Task: estimate the PET-OMat-S+D3(BJ) (machine-learned potential) result for β-GaS.
Answer: lowest zone-center optical phonon frequency (negative if imaginary) 26.01 1/cm

Task: estimate the PET-OMat-S (machine-learned potential) result for CsCl-type RhIn (Pm-3m) (+1.6% biaxial strain in the (110) plane, other dimensions held).
Answer: strain energy per atom 8.172 meV atom⁻¹ and average in-plane stress (tensile positive) 4.614 GPa